{"formula": "InGaZnO4 (amorphous, low density, 4.75 g/cm³)", "case": "In atom (bonded to 5 O; 3.61 Å from the defect) at interstitial H (charge -1; as H on metal; nearest metals In at 1.8 Å, Ga at 2.8 Å, In at 3.1 Å, In at 3.1 Å and Zn at 3.2 Å)", "xc": "HSE06 on r2SCAN geometries", "remark": "such values missed their lab check, which had only other elements; a learned potential made the glass; usually not the lowest form at this charge", "quadrupole coupling C_Q of ¹¹⁵In [MHz]": 264}